First-principles data

zircon-type hafnium silicate, vacant hafnium site, net spin moment: 0 μB for charge 0, 1 μB for charge -1
functional: HSE06
remark: a lower electronic state was found; one charge is never the lowest (negative U); such energies were too low in their lab check
vertical emission energy for radiative electron capture at charge state 0: 0.68 eV
vertical hole photoionization energy of the defect in charge state 0: 6.56 eV

baddeleyite-type hafnium oxide, tin-for-hafnium substitution paired with a hydrogen interstitial, charge -1, atom: Sn with 7 O at 2.01 to 2.40 Å, part of the defect
functional: PBEsol ΔSCF on r2SCAN geometries
remark: such values missed their lab check, which had only other elements
Sn 3d core-level shift with respect to Sn_Hf in the 0 charge state: -0.37 eV

amorphous mixed oxide of indium, gallium and zinc in the atomic proportions 4:2:3, metal with a share of the trapped electrons at interstitial H (charge -1; with two electrons trapped on metals)
functional: LAK ΔSCF on r2SCAN geometries
remark: not checked against measurements; a learned potential made the glass; without the cell's charged background, about 0.2 eV higher per unit of positive charge; some sites include a lasting rearrangement of the glass; most sites are probably less stable than at charge +1
site-averaged Ga 2p CLS (4 Ga sites, site BE minus mean Ga BE in the defect-free film): -0.39 eV
lowest Ga 2p binding energy shift among 4 Ga sites with respect to the Ga average in the defect-free film: -0.66 eV
Ga 2p BE shift vs. the defect-free film's Ga mean (highest of 4 sites occupied by Ga): -0.16 eV

gas-phase dissociative ionization e⁻ + GeH(OMe)3 → Ge(OMe)3 + H⁺ + 2 e⁻
functional: B2GP-PLYP-D3(BJ)//ωB97X-D3(BJ)
remark: not checked against measurements
minimum energy thermochemically required for the reaction at 0 K: 17.00 eV

GaN (wurtzite), Hf content 12.5% of cation sites, compensating cation vacancies 4.17% of cation sites, 0 GPa, Ga40Hf6N48 quasirandom supercell, single configuration, one polar domain
functional: HSE06
remark: not checked against measurements
piezoelectric tensor component e33: 1.39 C/m2
piezoelectric tensor component e31: -0.32 C/m2
piezoelectric tensor component e15: -0.24 C/m2
piezoelectric stress constant e31,f of a clamped thin film: -0.81 C/m2

isolated neutral In–Ir diatomic system, zero of energy at infinitely separated atoms, lowest electronic state obtained
functional: scalar-relativistic MP2
remark: not checked against measurements; lacks spin-orbit coupling, which matters here
pair interaction energy at an interatomic distance of 1.8 Å: 5.481 eV
pair interaction energy at an interatomic distance of 2 Å: -0.108 eV
pair interaction energy at an interatomic distance of 2.2 Å: -2.353 eV
pair interaction energy at an interatomic distance of 2.4 Å: -2.511 eV

dissociation of OsOF4 into OsF4 and O in the gas phase
functional: r2SCAN-D4//ωB97X-D3(BJ)
remark: not checked against measurements; a ground state's spin is unsure
bond dissociation energy (BDE) at 0 K: 5.13 eV

cubic copper (Cu) (No. 225), hydrogen interstitial
functional: RPBE + defect scattering theory
specific residual resistivity (dilute limit): 1.43 μΩ cm per at.%

amorphous mixed oxide of indium, gallium and zinc in the atomic proportions 3:1:2, Ga atom (bonded to 4 O; 3.36 Å from the defect) at an O vacancy (charge 0; the missing O was bonded to 2 In and 1 Ga; nearest metals Ga at 1.5 Å, In at 1.8 Å, In at 2.5 Å, Ga at 3.4 Å and Zn at 3.5 Å)
functional: HSE06 on r2SCAN geometries
remark: such values missed their lab check; a learned potential made the glass
⁷¹Ga quadrupolar coupling constant C_Q: -18.4 MHz

reaction C6H6* → cyclo[CCHCHCHCHCH]* + H* on Si-terminated C54-TiSi2(111) precovered with 18.4 Si per nm², slab area 1.36 × 10⁻¹⁴ cm² per cell
functional: harmonic transition-state theory on RPBE//rev-vdW-DF2
remark: the surface itself rearranges; the layer rearranges into a lower form than its reference; the layer is metastable; only an estimate, as no saddle converged
log₁₀ of the surface reaction probability per collision from the gas phase at 300 °C: -8.2

Pt6 cluster adsorbed on the bare (100) surface of distorted cubic TaN, most stable configuration found, no reaction with the surface
functional: PBEsol
remark: the same calculation in r2SCAN+rVV10 missed its lab check; a soft, vacancy-free slab, unlike the real crystal
Eb = [n E_adatom/slab − E_cluster/slab − (n − 1) E_slab]/n: 0.82 eV
energy to remove one atom from the cluster as an isolated adatom: 1.43 eV
per-atom energy with the bulk metal as zero: 0.44 eV
fragmentation energy, N → 3 + 3 atoms, both fragments adsorbed: 1.65 eV

SiO* → O* + Si* on Al-terminated Al3Ti(110)
functional: RPBE//rev-vdW-DF2
remark: not checked against measurements
ΔE_rxn (species adsorbed separately): -0.95 eV

aqueous cleavage of the Si-O bond of Si(OSiH3)3-OH (a cluster model of SiO2) by OH⁻, 3 additional explicit H₂O, etchant at 1 mol L⁻¹, associative reaction path
functional: ωB97M-V/C-PCM//B3LYP-D4
remark: this method missed its lab check; the change with temperature is unreliable
base-10 logarithm of the per-bond Eyring rate in s⁻¹ at 80 °C and an etchant concentration of 1 mol L⁻¹: 3.2

Pca21-phase ZrO2 containing Ce on 12.5% of the cation sites, the dopants grouped on adjacent sites, σ = 0, Zr28Ce4O64 simulation cell, monodomain, direction 1 = longest axis, direction 3 = +P defined from the fluorite structure
functional: r2SCAN
remark: not checked against measurements
elastic stiffness C11: 323 GPa
elastic stiffness C22: 377 GPa
elastic stiffness C33: 373 GPa
elastic stiffness C23: 131 GPa
elastic stiffness C13: 106 GPa
elastic stiffness C12: 130 GPa

gas-phase reaction CH3N(CH3)CH2CHNCH3 → CH3N(CH3)CH2CHN + CH3
functional: r2SCAN+rVV10//PBE0-D3(BJ)
remark: not checked against measurements
reaction enthalpy at 298 K: 276.1 kJ mol⁻¹

electron-induced dipolar dissociation of gaseous SnF(OH)3 into SnF(OH)2⁺ and OH⁻
functional: ωB97M-V//ωB97X-D3(BJ)
remark: not checked against measurements
minimum energy thermochemically required for the reaction at 0 K: 10.68 eV

gaseous Ru(allyl)Br⁻, anion of: (allyl)bromoruthenium
functional: ωB97M-V//ωB97X-D3(BJ)
spin multiplicity of the ground state: 2

bixbyite indium oxide, vacant indium site paired with a hydrogen interstitial, charge -2, C1 symmetry, local vibrational mode: the highest of 3, mainly a stretch of O-H
functional: PBEsol at r2SCAN's lattice
remark: rough, as the stretch pulls hard on its neighbours
harmonic wavenumber ν̃: 2949 cm-1

gas-phase dissociative electron attachment e⁻ + MeCH=NH → HCNH + CH3⁻, parent molecule: ethanimine
functional: PBE0-D3(BJ)//ωB97X-D3(BJ)
remark: not checked against measurements
minimum energy thermochemically required for the reaction at 0 K: 3.84 eV

gallium nitride (GaN), aluminum–vacancy pair moving on the gallium sublattice, path: the lowest for long-range travel within one plane, charge -3
functional: PBEsol
remark: a rival form or path lies close; not checked against measurements
migration volume ΔVm = ∂Em/∂P: -3.5 Å3
strain derivative of the migration barrier for biaxial strain in the (001) plane (tensile positive): 78 meV/%
minimum strain derivative of the migration barrier over orientations, uniaxial stress along [100] (tensile strain positive): -23 meV/%
largest (most positive) strain coefficient of the migration energy among orientations, under uniaxial tension along [100]: 124 meV/%

gas-phase dissociative electron attachment e⁻ + PH2(NEtMe) → PH(NEtMe) + H⁻
functional: ωB97M-V//ωB97X-D3(BJ)
remark: not checked against measurements
minimum energy thermochemically required for the reaction at 0 K: 2.37 eV

an isolated pair of neutral Be and Rh atoms, lowest electronic state found, relative to the separate atoms
functional: scalar-relativistic PBE0
remark: not checked against measurements
pair interaction energy at an interatomic distance of 0.4 Å: 730.5 eV
pair interaction energy at an interatomic distance of 0.45 Å: 524.5 eV
pair interaction energy at an interatomic distance of 0.5 Å: 385.8 eV
pair interaction energy at an interatomic distance of 0.6 Å: 220.8 eV
pair interaction energy at an interatomic distance of 0.7 Å: 130.8 eV
pair interaction energy at an interatomic distance of 0.8 Å: 77.55 eV

diffusion of the interstitial H along the coincidence interface of Al3Sc(111) with O-terminated α-quartz SiO2(0001), commensurate 3:4 interface supercell, rotated 30°, SiO2 strained 1.7%/1.7%
functional: PBEsol
remark: the same calculation in r2SCAN missed its lab check; an idealized interface; a lower structure may exist
migration energy along [10-1]: 0.90 eV
migration energy along [-12-1]: 0.90 eV
excess migration barrier over bulk for the easiest direction: 0.71 eV
migration barrier in the easiest direction minus the bulk's, plus the segregation energy: -0.38 eV

gas-phase dissociation Ir(Me-amd)(CO) → Ir(CO) + Me-amd, Me-amd: N,N'-dimethylacetamidinato
functional: r2SCAN-D4//ωB97X-D3(BJ)
remark: not checked against measurements
bond dissociation energy (BDE) at 0 K: 3.49 eV

aqueous [Ir(NH3)(H2O)5]⁴⁺, octahedral, doublet
functional: ωB97M-V/SMD//B3LYP-D4 with no outer waters
highest occupied molecular orbital (HOMO) energy: -12.695 eV
lowest unoccupied molecular orbital (LUMO) energy (state may be diffuse): -4.179 eV
solvation energy from a continuum solvent model: -3480.5 kJ mol⁻¹
electric dipole moment with respect to the center of mass: 2.03 D

amorphous Al2O3/amorphous In3GaZn2O8 heterostructure, Al atom (bonded to 4 O at 1.74 to 1.88 Å; 2.7 Å from the defect's centre; 5.0 Å into the amorphous Al2O3 from the interface) at an O vacancy with added N (charge +1; 5.2 Å into the amorphous Al2O3 from the interface) in a stack
functional: HSE06 ΔSCF
remark: atoms' shifts narrowly missed their lab check; one small model of the interface; includes a wider rearrangement of the stack; the frozen core made Al's shifts 12% off in test molecules
Al 2p core-level shift relative to the same atom in the defect-free structure: 0.51 eV

a-InGaZnO4 (cooling rate 3 K/ps), H atom (neighbours Zn at 1.81 Å (which has 4 O), Zn at 2.13 Å (4 O); nearest O at 2.35 and 2.39 Å) with the most spin in its sphere at interstitial H (charge 0; as H on metal; nearest metals Zn at 1.8 Å, Zn at 2.1 Å, In at 2.6 Å, Zn at 2.8 Å and In at 3.1 Å)
functional: HSE06 on r2SCAN geometries
remark: a learned potential made the glass; the structure isn't a minimum in HSE06; this form is never the stable one in HSE06
one-third of the trace of the ¹H hyperfine tensor: 1112 MHz
¹H hyperfine coupling tensor principal component (smallest in magnitude): 1108 MHz
A_mid(¹H) (hyperfine principal value of intermediate magnitude): 1110 MHz
largest-magnitude eigenvalue of the ¹H hyperfine matrix: 1117 MHz

gaseous ZrFCl3, name: trichlorofluorozirconium
functional: r2SCAN-D4//ωB97X-D3(BJ)
remark: not checked against measurements
IE_ad: 11.14 eV
EA (vertical): 0.57 eV
adiabatic electron affinity EA_ad: 1.32 eV
first VDE of the corresponding monoanion: 2.09 eV

model SiOCH: methylated a-SiO2, 2.8 Si-CH3 nm⁻², 1.4 OH nm⁻², bis(cyclopentadienyl)cobalt adsorbed, cell footprint 1.45 nm², gas pressure set to 10 Pa
functional: transition-state theory on HSE06-D3(BJ)//r2SCAN+rVV10
remark: not checked against measurements; one patch of a glass that a learned potential made; the slab may have a lower form
base-10 logarithm of the equilibrium fractional coverage of the intact adsorbate at 250 °C, without reactions: -6.9

Gd,Ce-codoped polar orthorhombic (Pca2_1) Hf0.5Zr0.5O2 with Gd on 6.25% and Ce on 3.12% of the cation sites and compensating vacancies on 1.56% of the O sites, at zero stress, one Zr15Hf14Gd2CeO63 SQS realization, spatially uniform switching, roles of polar and spacer layers exchanged
functional: PBEsol
remark: not checked against measurements
ferroelectric switching barrier: 42.3 meV per formula unit
energy difference between the reversed and initial states at fixed dopant positions: 21.9 meV per formula unit
spontaneous polarization Ps (half the switched charge along c): 46.1 μC/cm2

SiH2 adsorbed on Si(111), with one H on each top Si atom, coverage 0.87 per nm², reacted: SiH3 (with H from the surface, on Si)
functional: r2SCAN+rVV10
Bader net charge of the original adsorbate: 0.72 e
change in vacuum level on adsorption: 0.00 eV

bare Ru(0001), pentakis(dimethylamido)tantalum adsorbed on a full inhibitor layer of acetylacetone (enol) (bound by Hacac → C5H7O2* + ½ H2; 2.5 per nm²), 1.57 nm² cell
functional: rev-vdW-DF2//r2SCAN+rVV10
remark: not checked against measurements
E_ads of the molecule (negative = bound): -0.91 eV